compound  space group  system  method  remark  result
m-HfO2  -  P incorporated on the O sublattice, O sublattice position coordinated by 3 Hf atoms, mean separation 2.08 Å, total spin magnetization 0 μB (charge state +1), 1 μB (charge state 0)  HISS  it has rearranged away from the named sites; a lower electronic state was found; one charge is never the lowest (negative U); the carrier changes its orbital on the way; from an extrapolated curve; such barriers missed their lab check, and real ones can be far lower  Eb,n (classical, CC diagram, q = +1 before capture) 0.01 eV
wurtzite ZnO  P63mc  vacancy of O next to interstitial H, net spin 0 μB at charge +3 and 1 μB at charge +2, in a metastable form at charge +2  HISS  one charge is never the lowest (negative U); the pair isn't bound at some charges; such barriers missed their lab check, and real ones can be far lower  classical hole-capture energy barrier from the crossing of the configuration-coordinate curves, initial charge +2 0.26 eV
beta-Si3N4  -  H–B defect pair (H_i–B_Si), spin state with total moment 1 μB for defect charge -1 and 0 μB for defect charge -2, metastable form of the defect at charge -2  r²SCAN  one charge is never the lowest (negative U); it has rearranged away from the named sites; the pair isn't bound at some charges; one vibration describes it poorly; the carrier changes its orbital on the way; such barriers missed their lab check, and real ones can be far lower  Eb,n (classical, CC diagram, q = -1 before capture) 0.29 eV; activation barrier for capture of an electron at charge -1, Marcus model 0.04 eV; non-radiative hole-capture barrier by Marcus theory, starting from charge state -2 0.11 eV
4H-SiC  -  Mo incorporated on the Si sublattice, at a cubic (k) Si lattice site, total spin moment 2 μB in the 0 charge state and 3 μB in the -1 charge state  HSE06  the spin is unsure; such barriers missed their lab check, and real ones can be far lower  Eb,n (classical, CC diagram, q = 0 before capture) 0.04 eV; activation barrier for capture of an electron at charge 0, Marcus model 0.04 eV
wurtzite GaN  #186  vacancy–B defect pair (V_Ga–B_Ga), spin state with total moment 1 μB for defect charge +2 and 0 μB for defect charge +1, metastable form of the defect at charge +1  r²SCAN  the same atoms are lower as another defect; the spin is unsure; may be a broken-symmetry spin state; one charge would lose its carrier to a band; such barriers missed their lab check, and real ones can be far lower  classical hole-capture energy barrier from the crossing of the configuration-coordinate curves, initial charge +1 0.12 eV
zinc-blende GaP  F-43m  Ru on Ga's site, net spin 1 μB at charge 0 and 2 μB at charge -1  r²SCAN  the spin is unsure; from an extrapolated curve; such barriers missed their lab check, and real ones can be far lower  Eb,n (classical, CC diagram, q = 0 before capture) 0.39 eV; classical hole-capture energy barrier from the crossing of the configuration-coordinate curves, initial charge -1 1.68 eV
HfZrO4  #7  Mg incorporated on the Hf sublattice, spin state with total moment 1 μB for defect charge +1 and 0 μB for defect charge 0, metastable form of the defect at charge 0  HISS  the same atoms are lower as another defect; such barriers missed their lab check, and real ones can be far lower  Eb,n (classical, CC diagram, q = +1 before capture) 2.08 eV; activation barrier for capture of an electron at charge +1, Marcus model 1.94 eV
alpha-quartz SiO2  -  H–Ga defect pair (H_i–Ga_Si), spin state with total moment 1 μB for defect charge -1 and 0 μB for defect charge -2, metastable form of the defect at charge -1  HSE06  one charge is never the lowest (negative U); the pair isn't bound at some charges; one vibration describes it poorly; such barriers missed their lab check, and real ones can be far lower  Eb,n (classical, CC diagram, q = -1 before capture) 0.04 eV; activation barrier for capture of an electron at charge -1, Marcus model 0.01 eV; non-radiative hole-capture barrier by Marcus theory, starting from charge state -2 1.02 eV
monoclinic ZrO2  P21/c  interstitial F, net spin 2 μB at charge +1 and 1 μB at charge 0, in a metastable form at charge 0  r²SCAN  the same atoms are lower as another defect; the host also self-traps holes; from an extrapolated curve; such barriers missed their lab check, and real ones can be far lower  classical hole-capture energy barrier from the crossing of the configuration-coordinate curves, initial charge 0 0.25 eV; non-radiative hole-capture barrier by Marcus theory, starting from charge state 0 0.26 eV
alpha-Al2O3  #167  Ru incorporated on the Al sublattice, spin state with total moment 1 μB for defect charge -2 and 2 μB for defect charge -3, metastable form of the defect at charge -2  HSE06  one charge is never the lowest (negative U); the carrier changes its orbital on the way; such barriers missed their lab check, and real ones can be far lower  Eb,n (classical, CC diagram, q = -2 before capture) 0.16 eV; activation barrier for capture of an electron at charge -2, Marcus model 0.14 eV
zinc blende GaAs  #216  Ni incorporated on the Ga sublattice, total magnetic moment 3 μB for q = 0 and 2 μB for q = -1  r²SCAN  from an extrapolated curve; such barriers missed their lab check, and real ones can be far lower  Eb,n (classical, CC diagram, q = 0 before capture) 0.64 eV
Si2N2O  Cmc21  vacancy of O, net spin 0 μB at charge 0 and 1 μB at charge -1  HSE06  such barriers missed their lab check, and real ones can be far lower  Eb,n (classical, CC diagram, q = 0 before capture) 0.00 eV; activation barrier for capture of an electron at charge 0, Marcus model 0.00 eV
diamond cubic Si  Fd-3m  interstitial Ir, net spin 1 μB at charge 0 and 0 μB at charge -1  HSE06  from an extrapolated curve; such barriers missed their lab check, and real ones can be far lower  classical hole-capture energy barrier from the crossing of the configuration-coordinate curves, initial charge -1 0.37 eV
ZB InP  -  P vacancy, total magnetic moment 1 μB for q = +2 and 0 μB for q = +1  DD-r²SCAN  one charge is never the lowest (negative U); one vibration describes it poorly; such barriers missed their lab check, and real ones can be far lower  classical hole-capture energy barrier from the crossing of the configuration-coordinate curves, initial charge +1 0.14 eV
bixbyite In2O3  #206  Be incorporated on the In sublattice, In sublattice position coordinated by 6 O atoms, mean separation 2.19 Å, total spin magnetization 1 μB (charge state 0), 0 μB (charge state -1)  HISS  the same atoms are lower as another defect; such barriers missed their lab check, and real ones can be far lower  Eb,n (classical, CC diagram, q = 0 before capture) 0.06 eV; activation barrier for capture of an electron at charge 0, Marcus model 0.08 eV
β-Ga2O3  C2/m  Te on O's site, on the O site with 3 Ga neighbours at a mean 1.91 Å, net spin 0 μB at charge +2 and 1 μB at charge +1  DD-r²SCAN  a lower electronic state was found; one charge is never the lowest (negative U); one vibration describes it poorly; from an extrapolated curve; such barriers missed their lab check, and real ones can be far lower  Eb,n (classical, CC diagram, q = +2 before capture) 0.11 eV
InGaZnO4  P2/m  P on O's site, with its cations ordered, on the O site with 2 Ga + 2 Zn neighbours at a mean 2.03 Å, net spin 1 μB at charge 0 and 0 μB at charge -1, in a metastable form at charge -1  HSE06  one charge is never the lowest (negative U); such barriers missed their lab check, and real ones can be far lower  Eb,n (classical, CC diagram, q = 0 before capture) 0.06 eV; activation barrier for capture of an electron at charge 0, Marcus model 0.06 eV; classical hole-capture energy barrier from the crossing of the configuration-coordinate curves, initial charge -1 0.94 eV; non-radiative hole-capture barrier by Marcus theory, starting from charge state -1 0.63 eV
C  #227  substitutional Ru, total magnetic moment 0 μB for q = 0 and 1 μB for q = -1  DD-r²SCAN  from an extrapolated curve; such barriers missed their lab check, and real ones can be far lower  Eb,n (classical, CC diagram, q = 0 before capture) 0.07 eV
zircon-type HfSiO4  -  P incorporated on the Si sublattice, total magnetic moment 1 μB for q = 0 and 0 μB for q = -1  HISS  one charge is never the lowest (negative U); it has rearranged away from the named sites; one vibration describes it poorly; such barriers missed their lab check, and real ones can be far lower  Eb,n (classical, CC diagram, q = 0 before capture) 0.00 eV; activation barrier for capture of an electron at charge 0, Marcus model 0.01 eV; classical hole-capture energy barrier from the crossing of the configuration-coordinate curves, initial charge -1 1.83 eV; non-radiative hole-capture barrier by Marcus theory, starting from charge state -1 0.58 eV
hexagonal La2O3  #164  O vacancy, O sublattice position coordinated by 6 La atoms, mean separation 2.73 Å, total spin magnetization 0 μB (charge state 0), 1 μB (charge state -1)  HISS  one charge is never the lowest (negative U); from an extrapolated curve; such barriers missed their lab check, and real ones can be far lower  Eb,n (classical, CC diagram, q = 0 before capture) 0.16 eV; activation barrier for capture of an electron at charge 0, Marcus model 0.17 eV
wurtzite AlN  P63mc  Si on N's site, net spin 3 μB at charge +2 and 2 μB at charge +1  HSE06  the spin is unsure; such barriers missed their lab check, and real ones can be far lower  classical hole-capture energy barrier from the crossing of the configuration-coordinate curves, initial charge +1 0.37 eV; non-radiative hole-capture barrier by Marcus theory, starting from charge state +1 0.30 eV
Ge-I  -  substitutional Au, total magnetic moment 0 μB for q = +1 and 1 μB for q = 0  r²SCAN  the spin is unsure; the carrier changes its orbital on the way; depends on the cell's size; from an extrapolated curve; such barriers missed their lab check, and real ones can be far lower  Eb,n (classical, CC diagram, q = +1 before capture) 1.11 eV; classical hole-capture energy barrier from the crossing of the configuration-coordinate curves, initial charge 0 0.01 eV